Task: estimate the r2SCAN + T-matrix and Boltzmann transport result for S on O's site in ZnInGaO4 (R3m) (ordered model, (1 Ga + 3 Zn)-coordinated O site, neutral, 1e20 defects/cm³) (remark: this method missed its lab check; the real, disordered material conducts heat much less well).
Answer: average phonon-defect relaxation rate 1/τ at 0.5 THz, force-constant change only 0.0036 ns⁻¹ and average phonon-defect relaxation rate 1/τ at 1.5 THz, force-constant change only 0.73 ns⁻¹

Task: estimate the PBEsol (partly with r2SCAN force constants) + T-matrix and Boltzmann transport result for an As interstitial (Asᵢ) in 4H-SiC (4H polytype, charge +5, no free-carrier scattering, 1e20 defects/cm³) (remark: the same calculation in r2SCAN missed its lab check on dopants that give free carriers; the defect's scattering is probably a little low; from a small supercell, whose images affect the defect strongly).
Answer: average phonon-defect relaxation rate 1/τ at 2 THz, force-constant change only 0.15 ns⁻¹, average phonon-defect relaxation rate 1/τ at 3 THz, force-constant change only 0.99 ns⁻¹, average phonon-defect relaxation rate 1/τ at 4 THz, force-constant change only 4.2 ns⁻¹, average phonon-defect relaxation rate 1/τ at 6 THz, force-constant change only 37 ns⁻¹, average phonon-defect relaxation rate 1/τ at 8 THz, force-constant change only 200 ns⁻¹ and average phonon-defect relaxation rate 1/τ at 12 THz, force-constant change only 270 ns⁻¹

Task: estimate the PBEsol (partly with r2SCAN force constants) + T-matrix and Boltzmann transport result for interstitial P in beta-Ga2O3 (C2/m) (charge +5, no free-carrier scattering, 1e20 defects/cm³) (remark: the same calculation in r2SCAN missed its lab check on dopants that give free carriers; the defect's scattering is probably a little low; rough, as a distortion around the defect is nearly unstable).
Answer: average phonon-defect relaxation rate 1/τ at 1.5 THz, force-constant change only 120 ns⁻¹, average phonon-defect relaxation rate 1/τ at 2 THz, force-constant change only 180 ns⁻¹, average phonon-defect relaxation rate 1/τ at 3 THz, force-constant change only 340 ns⁻¹, average phonon-defect relaxation rate 1/τ at 4 THz, force-constant change only 250 ns⁻¹ and average phonon-defect relaxation rate 1/τ at 6 THz, force-constant change only 270 ns⁻¹